DFT results

| compound | space group | case | theory | remark | result |
|---|---|---|---|---|---|
| CdMg2S2Se | R3m | at 4 GPa | r²SCAN | without LO-TO splitting | highest zone-center phonon 372 cm-1 |
| Zr4Ti2O3 | C2/m, No. 12 | - | r²SCAN | - | formation energy -1.88 eV/atom |
| SrAg5 | F-43m, No. 216 | - | PET-OMat-S (machine-learned potential) | without LO-TO splitting | highest zone-center phonon 202 cm-1 |
| TaV2N | C2/m, No. 12 | - | r²SCAN | - | formation energy -0.84 eV/atom |
| TiPdAg2 | Pmmn, No. 59 | - | PBEsol | - | lowest optical phonon at the zone centre (negative if imaginary) 65.64 cm⁻¹; electron-phonon coupling constant λ 0.282; electrons' mean free path at 300 K 6.170 nm |
| HfAgZn | P-6m2, No. 187 | - | PBEsol | - | resistivity from phonons at 300 K (in the basal plane) 52.97 μΩ cm; resistivity from phonons at 300 K (along c) 13.96 μΩ cm; electron-phonon coupling constant λ 0.549; electrons' mean free path at 300 K 4.513 nm |
| Pb2Sn2TeSSe2 | Pm | - | PBEsol | - | shear modulus (Hill average) 21.06 GPa; Young's modulus (Hill average) 53.59 GPa; highest zone-centre vibration of the computed cell 177.9 cm⁻¹; energy of mixing from PbSnSSe and PbSnTeSe in the P21/m structure 21.43 meV/atom; Poisson's ratio (Hill average) 0.272; longitudinal speed of sound in a polycrystal 3.068 km/s |
| YHfIr2 | P4/mmm | - | PBEsol | - | calculated band gap 0.00 eV |